Computed values

Crystal & Space group & System & Theory & Result \\
\hline
Pt-Zn-Sn compound Pt$_{3}$Zn$_{3}$Sn$_{2}$ & Pmm2 & - & r²SCAN & longest center-to-vertex distance in the Sn coordination polyhedron 2.994 Å \\
Sr$_{2}$PbSnO$_{6}$ (strontium lead tin oxide) & C2/m & +3% equibiaxial strain in (001) & PBE & longest center-to-vertex distance in the Sn coordination polyhedron 2.127 Å; strain component in the direction normal to (001) -2.335 % \\
monoclinic Cu$_{6}$Sn$_{5}$ & - & -1% equibiaxial strain in (001) & PBEsol & longest center-to-vertex distance in the Sn coordination polyhedron 2.857 Å; strain component in the direction normal to (001) 0.915 % \\
SnO (tin oxide) & Pmn2$_{1}$ & -1% equibiaxial strain in (010) & r2SCAN+rVV10 & longest center-to-vertex distance in the Sn coordination polyhedron 2.124 Å; strain component in the direction normal to (010) 0.239 % \\
SnSiGeO$_{6}$ & P1 & - & PBEsol & longest center-to-vertex distance in the Sn coordination polyhedron 1.949 Å \\
ordered Sn$_{0.5}$Si$_{0.5}$O$_{2}$ & Pmmm & at 5 GPa & PBE & longest center-to-vertex distance in the Sn coordination polyhedron 2.074 Å; dilatation ΔV/V -2.306 % \\
SnGeTe2 & C2/m & -0.75% biaxial strain in the (100) plane & r²SCAN & longest center-to-vertex distance in the Sn coordination polyhedron 3.220 Å; strain component in the direction normal to (100) 0.593 % \\
HfZrSn2Se8 & C2 & -2% biaxial strain in the (010) plane & PBEsol & longest center-to-vertex distance in the Sn coordination polyhedron 2.556 Å; strain component in the direction normal to (010) 2.086 % \\
ordered Sn$_{1.5}$Ge$_{1.5}$N$_{4}$ & Pm & +1.5% equibiaxial strain in (100) & PBE & longest center-to-vertex distance in the Sn coordination polyhedron 2.107 Å; strain component in the direction normal to (100) -1.483 % \\
ordered Zr$_{0.5}$Ti$_{0.5}$SnS$_{4}$ & C2/m & -1.2% equibiaxial strain in (001) & r²SCAN & longest center-to-vertex distance in the Sn coordination polyhedron 2.603 Å; strain component in the direction normal to (001) 0.509 % \\
Ag-Cu-Ni-Sn compound AgCu$_{4}$NiSn$_{2}$ & Pm & +0.8% equibiaxial strain in (010) & r²SCAN & longest center-to-vertex distance in the Sn coordination polyhedron 3.023 Å; strain component in the direction normal to (010) -0.812 % \\
Sn2S3Se & Imm2 & -0.75% biaxial strain in the (001) plane & r²SCAN & longest center-to-vertex distance in the Sn coordination polyhedron 2.700 Å; strain component in the direction normal to (001) 0.657 % \\
PtP$_{2}$SnSe$_{6}$ & C2 & uniaxial [001] strain of +0.5% & rev-vdW-DF2 & longest center-to-vertex distance in the Sn coordination polyhedron 3.270 Å; avg. transverse strain ε$_{T}$ -0.068 % \\
Sn2Pt2S7Se & Cm & -3% uniaxial strain along [010] & PBE & longest center-to-vertex distance in the Sn coordination polyhedron 2.704 Å; avg. transverse strain ε$_{T}$ 0.740 % \\
HfZr$_{2}$SnO$_{8}$ (hafnium zirconium tin oxide) & Amm2 & -0.5% equibiaxial strain in (010) & PBE & longest center-to-vertex distance in the Sn coordination polyhedron 2.086 Å; strain component in the direction normal to (010) 0.459 % \\
SnPtSe$_{4}$ (tin platinum selenide) & P2/m & +1% equibiaxial strain in (100) & r2SCAN+D3(BJ) & longest center-to-vertex distance in the Sn coordination polyhedron 2.718 Å; strain component in the direction normal to (100) -1.458 % \\
Ca2SnO4 & Pbam & -0.5% uniaxial strain along [001] & PBE & longest center-to-vertex distance in the Sn coordination polyhedron 2.167 Å; avg. transverse strain ε$_{T}$ 0.132 % \\
ordered Sn$_{0.5}$Ge$_{0.5}$O & Cmc2$_{1}$ & - & rev-vdW-DF2 & longest center-to-vertex distance in the Sn coordination polyhedron 2.472 Å \\
ordered Sn$_{0.5}$Ge$_{0.5}$Se & Pmn2$_{1}$ & -1.5% equibiaxial strain in (010) & rev-vdW-DF2 & longest center-to-vertex distance in the Sn coordination polyhedron 2.800 Å; strain component in the direction normal to (010) 0.720 % \\
ordered Sn$_{0.5}$Ge$_{0.5}$ & Imm2 & +1% equibiaxial strain in (001) & PBE & longest center-to-vertex distance in the Sn coordination polyhedron 2.875 Å; strain component in the direction normal to (001) -0.861 % \\
monoclinic Cu$_{2}$SnS$_{3}$ & - & +1.6% equibiaxial strain in (100) & PBEsol & longest center-to-vertex distance in the Sn coordination polyhedron 2.536 Å; strain component in the direction normal to (100) -1.179 % \\
Ba$_{2}$TiSnO$_{6}$ (barium titanium tin oxide) & Pmm2 & at 9 GPa & PBE & longest center-to-vertex distance in the Sn coordination polyhedron 2.082 Å; dilatation ΔV/V -5.967 % \\
SnGeSi$_{4}$ & Imm2 & -1.5% equibiaxial strain in (001) & PBEsol & longest center-to-vertex distance in the Sn coordination polyhedron 2.539 Å; strain component in the direction normal to (001) 1.226 % \\
ordered Sn$_{0.5}$Ge$_{0.5}$Sb$_{2}$Te$_{4}$ & Cm & uniaxial [001] strain of +1% & PBE & longest center-to-vertex distance in the Sn coordination polyhedron 3.511 Å; avg. transverse strain ε$_{T}$ -0.133 % \\
SnSi$_{2}$Ge$_{3}$ & Imm2 & uniaxial [001] strain of -1% & r²SCAN & longest center-to-vertex distance in the Sn coordination polyhedron 2.640 Å; avg. transverse strain ε$_{T}$ 0.276 % \\
ordered Sn$_{0.5}$Ge$_{1.5}$SiN$_{4}$ & Pm & +2.4% equibiaxial strain in (001) & r²SCAN & longest center-to-vertex distance in the Sn coordination polyhedron 2.005 Å; strain component in the direction normal to (001) -1.845 % \\
In-Sn compound In$_{3}$Sn$_{2}$ & Fmmm & +2.4% equibiaxial strain in (001) & PBEsol & longest center-to-vertex distance in the Sn coordination polyhedron 3.433 Å; strain component in the direction normal to (001) -3.708 % \\
Cu$_{2}$CdSnO$_{4}$ (copper cadmium tin oxide) & C2/m & -1.5% equibiaxial strain in (001) & r²SCAN & longest center-to-vertex distance in the Sn coordination polyhedron 2.104 Å; strain component in the direction normal to (001) 1.636 % \\
SnGeSi & Imm2 & +1.6% biaxial strain in the (100) plane & r²SCAN & longest center-to-vertex distance in the Sn coordination polyhedron 2.775 Å; strain component in the direction normal to (100) -0.768 % \\
ordered Sn$_{0.1}$Si$_{0.4}$Ge$_{0.5}$ & Cm & uniaxial [010] strain of +0.75% & PBEsol & longest center-to-vertex distance in the Sn coordination polyhedron 2.624 Å \\
Au-Cu-In-Sn compound Au$_{2}$CuInSn$_{4}$ & Pmn2$_{1}$ & - & PBEsol & longest center-to-vertex distance in the Sn coordination polyhedron 3.513 Å \\
ordered Sn$_{0.25}$Si$_{0.75}$O$_{2}$ & Cmmm & uniaxial [001] strain of -2.4% & LDA & longest center-to-vertex distance in the Sn coordination polyhedron 2.012 Å; avg. transverse strain ε$_{T}$ 0.762 % \\